Simulation summary

| crystal | space group | functional | result |
|---|---|---|---|
| trigonal Sn₂LiSe₃ | #164 | r2SCAN+rVV10 | mass density 5.64 g/cc; decomposition energy (negative if stable) 48 meV atom⁻¹; cohesive energy (E_coh) 3.44 eV/atom; total density of states (TDOS) at E_F 0.47 per eV per atom |
| rhombohedral ordered In₀.₅Ga₀.₅Te | #160 | r2SCAN | mass density 5.16 g/cc; decomposition energy (negative if stable) 169 meV atom⁻¹; cohesive energy (E_coh) 2.74 eV/atom |
| rhombohedral Ir₄Ba₃ | #166 | r2SCAN | mass density 8.77 g/cc; cohesive energy (E_coh) 5.19 eV/atom; total density of states (TDOS) at E_F 0.58 per eV per atom |
| rhombohedral SrSiN₂ | #166 | r2SCAN | mass density 5.30 g/cc; decomposition energy (negative if stable) 792 meV atom⁻¹; cohesive energy (E_coh) 4.61 eV/atom |